We ran r²SCAN on the point defect Fᵢ⁰ in tetragonal Rb₂CrF₅ [No. 123] (cell size N_atoms = 32) and found that its displacement d_max of the most displaced host atom is 0.406 angstrom. We ran HSE on a (101̄0) slab of hexagonal Cu₅In [No. 189] (15.9 Å slab) (remark: doubtful: it includes the strain energy of another functional's geometry) and found that its surface formation energy is 1.41 J m⁻². We ran r²SCAN on the (110) surface of TiV2Mo [F-43m] (4.3 Å film) and found that its electronic density of states near the Fermi level (within about 0.2 eV) is 1.665 states/eV per atom. We ran GGA-PBEsol on a (010) surface slab of MnFe₆Al₅ (thickness ≈ 12 Å, indexed as {110} in the underlying cubic cell) and found that its electronic density of states near the Fermi level (within about 0.2 eV) is 1.166 states/eV per atom, its spin polarization ratio near the Fermi energy is -13.63 % and its max. atomic spin moment ms is 1.883 μ_B. When the (100) surface of MgAg2GeO4 [I-4] (7.5 Å film) is calculated with HSE, the calculated smallest valence-to-conduction band gap at the same k-point is 2.098 eV. We ran GGA-PBEsol on the point defect B_Te in trigonal PdTe₂ [No. 164] (1-in-18 replacement) and found that its electronic density of states near the Fermi level (within about 0.4 eV) is 0.465 states/eV per atom. We ran r2SCAN+D4 on the point defect Cl_I in monoclinic KHBrI [No. 6] (1-in-8 replacement) and found that its calculated widest DOS gap near the Fermi level EF is 4.376 eV and its calculated energy separation between the highest filled and lowest empty states is 4.376 eV. When Sb substituting for Sn (site 2 of 5) in Sn5Ge7 [Cm] (1 in 10) is calculated with r²SCAN, the electronic density of states near the Fermi level (within about 0.4 eV) is 0.196 states/eV per atom. We ran r2SCAN+SOC on a (100) slab of monoclinic Sc₅SeS₅ [No. 12] (16.4 Å slab) and found that its work function φ is 3.40 eV. We ran r2SCAN+D3(BJ) on monoclinic Hf₆P₃Se₄S₂ [No. 12] and found that its average bond length from Se to its 3 closest atoms is 2.656 angstrom and its average bond length from S to its 3 closest atoms is 2.530 angstrom. We ran rVV10 on PdTeO3 [P21/m] and found that its B0 is 44 GPa. When Ba2CaAu [R3m] is calculated with GGA-PBEsol, the formation energy per atom is -0.32 eV/atom. We ran GGA-PBEsol on a (112̄0) slab of rhombohedral Pb₃Sn₂S₂Se₃ [No. 160] (8.4 Å slab) (remark: doubtful: the cells may differ in a second way, such as a distortion that only some of them made, so their differences needn't come from the stated change) and found that its electron affinity is 3.60 eV. When the point defect Ag_Ni (next to 6 Au, 2 In and 3 Ni) in trigonal Ni₂AuIn₂ [No. 156] (1-in-12 replacement) is calculated with r²SCAN, the electronic density of states near the Fermi level (within about 0.4 eV) is 0.507 states/eV per atom. We ran PBEsol+DMFT on the point defect W_Mo in cubic TiMoCoAl [No. 216] (1-in-8 replacement) and found that its highest long-lived on-site d-electron moment in the paramagnetic (PM) phase is 0.483 μ_B and its maximum instantaneous local moment of a d shell is 1.749 μ_B. When monoclinic Cu₂HgSiTe₃S [No. 8] is calculated with HSE, the cell volume per atom is 25.9 Å³ per atom. We ran MACE-MPA-0+D3(BJ) (machine-learned potential) on tetragonal NaAgZnSnS₄ [No. 82] and found that its shear sound speed (polycrystalline) is 1.690 km/s and its Debye temperature from elastic constants is 198.7 K. When the (110) surface of Cs3Au2Br [P4/mmm] (8.9 Å film) is calculated with PET-OMAD-S+D3(BJ) (machine-learned potential), the surface formation energy is 0.37 J m⁻². When V2AuS4 [Imm2] is calculated with r²SCAN, the cell volume per atom is 19.0 Å³ per atom. We ran SCAN+rVV10 on the point defect Vac_Ta⁰ (site 1 of 3) in monoclinic Ta₄Nb₃VC₈ [No. 10] (32-atom simulation cell, with respect to the elemental phases) (remark: doubtful: it includes the strain energy of another functional's geometry) and found that its defect formation enthalpy ΔHf is 4.16 eV. We ran LDA on a (110) slab of tetragonal Mg₂ZrTi [No. 99] (4.2 Å slab) and found that its electronic density of states near the Fermi level (within about 0.2 eV) is 1.243 states/eV per atom. We ran r²SCAN on the point defect As_Al in L21 NbRu₂Al (1-in-8 replacement) and found that its substitution energy E_sub is 2.53 eV. We ran HSE on a (112̄0) slab of trigonal Co₃AgCu₂ [No. 156] (6.4 Å slab) and found that its magnetization M is 1.00 Bohr magnetons per atom. When Sc2Mn2Ga2C [C2/m] is calculated with GGA-PBEsol, the lowest optical phonon frequency at Γ (imaginary shown as negative) is 129.1 cm⁻¹. When tetragonal Ba₂Ca₂P₂O [No. 139] is calculated with r²SCAN, the calculated energy band gap is 0.84 eV. When the point defect As_Se in rhombohedral Bi₃SbSeTe₅ [No. 160] (1-in-4 replacement) is calculated with r2SCAN+D3(BJ), the lattice constant a is 4.306 angstrom, the c-axis length is 61.38 angstrom, the ⟨dNN⟩ (dopant site, 3-fold coordination) is 2.854 angstrom and the relative variation of the volume per atom is -1.392 %. When As substituting for P in BaThP2O8 [C2/c] (1 in 8) is calculated with HSE, the lattice constant a is 12.74 angstrom, the b lattice parameter is 5.475 angstrom, the c-axis length is 9.686 angstrom, the ⟨dNN⟩ (dopant site, 4-fold coordination) is 1.681 angstrom and the relative variation of the volume per atom is 1.049 %. When a (110) slab of tetragonal LaY₄Al₅ [No. 123] (10.2 Å slab) is calculated with HSE, the work function φ is 3.14 eV. When monoclinic MgMnBi₂S₄Br₂ [No. 12] is calculated with r²SCAN (remark: not the ground state), the calculated energy band gap is 1.64 eV. When the point defect Sn_Sb⁰ in monoclinic Cd₂Sn₂As₃Sb [No. 5] (cell size N_atoms = 32) is calculated with HISS (remark: doubtful: the moment doesn't fit the electron count, so bands are partly filled on this k-mesh), the calculated energy separation between the highest filled and lowest empty states is 0.000 eV, the net magnetic moment of the simulation cell (spin only) is 0.509 μ_B and the max. atomic spin moment ms is 0.158 μ_B. We ran GGA-PBEsol on Zn substituting for Al in Mn2CoAl [F-43m] (25% Zn) (remark: doubtful: the moment doesn't fit the electron count, so bands are partly filled on this k-mesh) and found that its calculated energy separation between the highest filled and lowest empty states is 0.000 eV. When Na2CaP2O7 [P-1] is calculated with HSE, the lattice constant a is 5.417 angstrom, the b lattice parameter is 7.160 angstrom and the c-axis length is 8.894 angstrom.